Computed values

Within DFT-PBEsol, Ca2NbO4 (space group I4/mmm) is found to have a density of states N(E) averaged over approximately EF ± 0.2 eV of 0.375 states/eV per atom.
Within DFT-HSE06, monoclinic Co₃AuNi₄ (space group No. 8) (remark: doubtful: it includes the strain energy of another functional's geometry) is found to have a formation enthalpy of 0.0 eV per atom.
tetragonal Ta₅Mn₄Fe (space group No. 123) was studied in DFT-r2SCAN, where its lattice parameter along the a axis equals 3.049 Å, its unit-cell parameter c equals 15.21 Å, its density ρ equals 13.86 g cm⁻³ and its mean nearest-neighbor separation equals 2.635 Å.
orthorhombic Ni₅In₃ (space group No. 65) (biaxial ε∥ = +0.8%, (010) plane) was studied in DFT-HSE06 (remark: doubtful: the k-mesh, or the interpolation on it, may be too coarse), where its density of states N(E) averaged over approximately EF ± 0.2 eV equals 0.407 states/eV per atom.